First-principles data

At the PBE0-D3(BJ)//ωB97X-D3(BJ) level, the gas-phase dissociative electron attachment e⁻ + BMe2(OAc) → BMe(OAc)⁻ + CH3 (remark: not checked against measurements) shows a 0 K thermochemical limit for the reaction of 2.92 eV.

At the B2GP-PLYP-D3(BJ)//ωB97X-D3(BJ) level, the electron-induced loss of a singly charged chlorine cation from gas-phase GaCl2(NSi2H6) leaving neutral GaCl(NSi2H6) and 2 free electrons (remark: not checked against measurements) shows a 0 K thermochemical limit for the reaction of 17.14 eV.

According to PBE0-D3(BJ)//ωB97X-D3(BJ), the gas-phase ion-pair formation e⁻ + AlMe(NHMe) → AlMe⁺ + NHMe⁻ + e⁻ (remark: not checked against measurements) has a 0 K thermochemical limit for the reaction of 10.06 eV.

At the ωB97M-V//ωB97X-D3(BJ) level, the gas-phase dissociative ionization e⁻ + SiHMe(OEt) → SiMe(OEt) + H⁺ + 2 e⁻ (remark: not checked against measurements) shows a 0 K thermochemical limit for the reaction of 15.58 eV.